DFT results

At the spin-polarised G₀W₀@r2SCAN (with PBEsol+U's spin-orbit coupling added) level, V3(BO3)2 [Pnnm] (start: r²SCAN) shows a fundamental gap from one-shot GW on top of r2SCAN with SOC included of 3.40 eV, an energy separation between spin-up and spin-down conduction band minima from single-shot GW on r2SCAN with SOC of 0.00 eV and an E(lowest empty d) − E_CBM (G₀W₀/r²SCAN + SOC) of 0.26 eV.